Simulation summary

bixbyite indium sesquioxide, C_O-Sn_In associate, most stable configuration of each charge state by HSE (remark: the supercell may bias an open shell's anisotropy; not checked against measurements) => (dE_f/dε_∥)_min over orientations, (001) biaxial strain, tension positive, q = 0 -57 meV/%, largest (most positive or least negative) strain derivative of the formation energy among defect orientations, (001) biaxial tension, q = 0 -4 meV/%, rate of change of the formation energy with uniaxial-stress tensile strain along [110], q = 0, lowest value over orientations -28 meV/%, rate of change of the formation energy with uniaxial-stress tensile strain along [110], q = 0, highest value over orientations 3 meV/%
beta-Ga2O3 (C2/m), Li on Ga's site next to Sn on Ga's site, in its lowest form at each charge by DD-r2SCAN (remark: the supercell may bias an open shell's anisotropy; not checked against measurements) => slope of the defect formation energy versus biaxial strain in the (001) plane (tensile positive) for charge state 0 -138 meV/%, ∂E_form/∂ε for [100] uniaxial loading with free lateral relaxation, tensile strain positive, charge 0 -37 meV/%
rhombohedral perovskite lanthanum aluminum oxide, Hf_Al-V_O associate, most stable configuration of each charge state by r²SCAN (remark: rough, as the host's stress is far from linear; the supercell may bias an open shell's anisotropy; not checked against measurements) => gradient of formation energy against tensile biaxial strain, (001) plane, charge -1, p-type limit (EF at VBM) -252 meV/%, lowest slope of formation energy vs. tensile strain among defect orientations, uniaxial stress along [100], charge -1, Fermi level at the valence band maximum -73 meV/%, upper limit over orientations of the formation energy vs. tensile strain slope, uniaxial stress along [100], charge -1, Fermi energy at the valence band edge -48 meV/%
bixbyite yttrium(III) oxide, Sc_Y center, most stable configuration of each charge state by DD-r2SCAN (remark: the supercell may bias an open shell's anisotropy; not checked against measurements) => biaxial strain coefficient of the defect formation energy ((001) plane, tensile positive), lowest value over all orientations, charge state -1, Fermi energy at the valence-band edge 42 meV/%, (dE_f/dε_∥)_max over orientations, (001) biaxial strain, tension positive, q = -1, EF = E_VBM 45 meV/%, lowest slope of formation energy vs. tensile strain among defect orientations, uniaxial stress along [110], charge -1, Fermi level at the valence band maximum -2 meV/%, upper limit over orientations of the formation energy vs. tensile strain slope, uniaxial stress along [110], charge -1, Fermi energy at the valence band edge 36 meV/%
rutile stannic oxide (P42/mnm), Tc_Sn center, most stable configuration of each charge state by DD-r2SCAN (remark: the supercell may bias an open shell's anisotropy; not checked against measurements) => gradient of formation energy against tensile biaxial strain, (001) plane, charge +2, p-type limit (EF at VBM) 118 meV/%, slope of defect formation energy vs. tensile strain, uniaxial stress along [100], charge +2, Fermi level at the valence band edge 24 meV/%
fluorite calcium fluoride, O_F-V_F associate, most stable configuration of each charge state by r²SCAN (remark: the supercell may bias an open shell's anisotropy; not checked against measurements) => biaxial strain coefficient of the defect formation energy ((001) plane, tensile positive), lowest value over all orientations, charge state +1, Fermi energy at the valence-band edge -25 meV/%, (dE_f/dε_∥)_max over orientations, (001) biaxial strain, tension positive, q = +1, EF = E_VBM -17 meV/%, lowest slope of formation energy vs. tensile strain among defect orientations, uniaxial stress along [110], charge +1, Fermi level at the valence band maximum -11 meV/%, upper limit over orientations of the formation energy vs. tensile strain slope, uniaxial stress along [110], charge +1, Fermi energy at the valence band edge 2 meV/%
alpha-quartz SiO2 (P3221), Hf on Si's site next to interstitial Cu, in its lowest form at each charge by DD-r2SCAN (remark: the supercell may bias an open shell's anisotropy; not checked against measurements) => gradient of formation energy against tensile biaxial strain, (001) plane, charge +2, p-type limit (EF at VBM) -101 meV/%, lowest slope of formation energy vs. tensile strain among defect orientations, uniaxial stress along [100], charge +2, Fermi level at the valence band maximum -139 meV/%, upper limit over orientations of the formation energy vs. tensile strain slope, uniaxial stress along [100], charge +2, Fermi energy at the valence band edge 39 meV/%
beta-silicon nitride, Mg_Si-P_Si associate, most stable configuration of each charge state by r²SCAN (remark: the supercell may bias an open shell's anisotropy; not checked against measurements) => gradient of formation energy against tensile biaxial strain, (001) plane, charge +1, p-type limit (EF at VBM) -166 meV/%, lowest slope of formation energy vs. tensile strain among defect orientations, uniaxial stress along [100], charge +1, Fermi level at the valence band maximum -81 meV/%, upper limit over orientations of the formation energy vs. tensile strain slope, uniaxial stress along [100], charge +1, Fermi energy at the valence band edge -22 meV/%
cubic Sc2O3 (Ia-3), Mg on Sc's site next to N on O's site, in its lowest form at each charge by DD-r2SCAN (remark: the supercell may bias an open shell's anisotropy; not checked against measurements) => biaxial strain coefficient of the defect formation energy ((001) plane, tensile positive), lowest value over all orientations, charge state +3, Fermi energy at the valence-band edge -120 meV/%, (dE_f/dε_∥)_max over orientations, (001) biaxial strain, tension positive, q = +3, EF = E_VBM -79 meV/%, lowest slope of formation energy vs. tensile strain among defect orientations, uniaxial stress along [110], charge +3, Fermi level at the valence band maximum -82 meV/%, upper limit over orientations of the formation energy vs. tensile strain slope, uniaxial stress along [110], charge +3, Fermi energy at the valence band edge -13 meV/%
rock-salt magnesia, Ga_Mg-Li_Mg associate, most stable configuration of each charge state by HSE (remark: the supercell may bias an open shell's anisotropy; not checked against measurements) => biaxial strain coefficient of the defect formation energy ((001) plane, tensile positive), lowest value over all orientations, charge state +1, Fermi energy at the valence-band edge 2 meV/%, (dE_f/dε_∥)_max over orientations, (001) biaxial strain, tension positive, q = +1, EF = E_VBM 22 meV/%, lowest slope of formation energy vs. tensile strain among defect orientations, uniaxial stress along [110], charge +1, Fermi level at the valence band maximum -5 meV/%, upper limit over orientations of the formation energy vs. tensile strain slope, uniaxial stress along [110], charge +1, Fermi energy at the valence band edge 12 meV/%
HZO (Pc), Sc_Hf-Ta_Hf associate, alloy with ordered site occupancies, energetically preferred defect structure taken separately for each charge by r²SCAN (remark: the supercell may bias an open shell's anisotropy; not checked against measurements) => gradient of formation energy against tensile biaxial strain, (001) plane, charge -1, p-type limit (EF at VBM) 33 meV/%, slope of defect formation energy vs. tensile strain, uniaxial stress along [100], charge -1, Fermi level at the valence band edge 38 meV/%
monoclinic hafnium dioxide, Y_Hf-Cu_i associate, most stable configuration of each charge state by HSE (remark: the supercell may bias an open shell's anisotropy; not checked against measurements) => gradient of formation energy against tensile biaxial strain, (001) plane, charge +1, p-type limit (EF at VBM) -246 meV/%, slope of defect formation energy vs. tensile strain, uniaxial stress along [100], charge +1, Fermi level at the valence band edge -109 meV/%
monoclinic zirconium oxide (P21/c), Ca_Zr-Ta_Zr associate, most stable configuration of each charge state by DD-r2SCAN (remark: the supercell may bias an open shell's anisotropy; not checked against measurements) => gradient of formation energy against tensile biaxial strain, (001) plane, charge -2, p-type limit (EF at VBM) -161 meV/%, slope of defect formation energy vs. tensile strain, uniaxial stress along [100], charge -2, Fermi level at the valence band edge -117 meV/%
hexagonal La2O3 (P-3m1), Zr on La's site next to a vacancy of La, in its lowest form at each charge by HSE (remark: the supercell may bias an open shell's anisotropy; not checked against measurements) => gradient of formation energy against tensile biaxial strain, (001) plane, charge -3, p-type limit (EF at VBM) -148 meV/%, lowest slope of formation energy vs. tensile strain among defect orientations, uniaxial stress along [100], charge -3, Fermi level at the valence band maximum -43 meV/%, upper limit over orientations of the formation energy vs. tensile strain slope, uniaxial stress along [100], charge -3, Fermi energy at the valence band edge -14 meV/%
zircon (ZrSiO4), N_O-Y_Zr associate, most stable configuration of each charge state by r²SCAN (remark: the pair may not be bound; the supercell may bias an open shell's anisotropy; not checked against measurements) => gradient of formation energy against tensile biaxial strain, (001) plane, charge -1, p-type limit (EF at VBM) -191 meV/%, lowest slope of formation energy vs. tensile strain among defect orientations, uniaxial stress along [100], charge -1, Fermi level at the valence band maximum -113 meV/%, upper limit over orientations of the formation energy vs. tensile strain slope, uniaxial stress along [100], charge -1, Fermi energy at the valence band edge -70 meV/%
alpha-aluminium oxide, Zn_Al-Zr_Al associate, most stable configuration of each charge state by HSE (remark: the supercell may bias an open shell's anisotropy; not checked against measurements) => gradient of formation energy against tensile biaxial strain, (001) plane, charge -1, p-type limit (EF at VBM) -561 meV/%, lowest slope of formation energy vs. tensile strain among defect orientations, uniaxial stress along [100], charge -1, Fermi level at the valence band maximum -219 meV/%, upper limit over orientations of the formation energy vs. tensile strain slope, uniaxial stress along [100], charge -1, Fermi energy at the valence band edge -182 meV/%
cuprite dicopper oxide, N_O-N_O associate, most stable configuration of each charge state by r²SCAN (remark: the spin is unsure; the supercell may bias an open shell's anisotropy; not checked against measurements) => biaxial strain coefficient of the defect formation energy ((001) plane, tensile positive), lowest value over all orientations, charge state +1, Fermi energy at the valence-band edge -37 meV/%, (dE_f/dε_∥)_max over orientations, (001) biaxial strain, tension positive, q = +1, EF = E_VBM 56 meV/%, lowest slope of formation energy vs. tensile strain among defect orientations, uniaxial stress along [110], charge +1, Fermi level at the valence band maximum -12 meV/%, upper limit over orientations of the formation energy vs. tensile strain slope, uniaxial stress along [110], charge +1, Fermi energy at the valence band edge 12 meV/%